Computed values

compound & space group & system & method & remark & calculated VBM–CBM gap [eV] & observed \\
\hline
Hg$_2$Mn$_4$SeTe$_5$ & #8 & - & r2SCAN & - & 0.42 & - \\
BaRbCl$_3$ & #148 & - & HSE06 & - & 6.51 & - \\
MnGdSi & #129 & +1% biaxial strain in the (100) plane & TM & doubtful & 0.00 & - \\
Pt$_5$Si$_3$ & #55 & - & HSE03 & - & 0.00 & - \\
LuSF & R-3m & +1.12% shear strain between [0001] and [11-20] & HSE06 & - & 3.36 & - \\
TiNb5NiPt & Pmm2 & +1.5% biaxial strain in the (100) plane & HSE06 & - & 0.00 & - \\
yttrium monosulfide & #225 & on the lattice of LaS & r2SCAN & - & 0.00 & unstrained YS (Fm-3m): band gap = 0 eV (a metal, no gap) \\
Mg$_5$PbS$_4$Se$_2$ & #156 & - & HSE06 & - & 2.12 & - \\
sodium thioarsenate & #121 & on the lattice of Ag3AsS4 & GW (G0W0@PBEsol) & - & 4.42 & - \\
C14H14N4O6 & P-1 & at 4.5 GPa & HSE06+D3(BJ) & - & 3.44 & - \\
CoVBaP$_2$ & #119 & - & LAK & - & 0.00 & - \\
AgPd$_2$Mg & #225 & - & OFR2 & - & 0.00 & - \\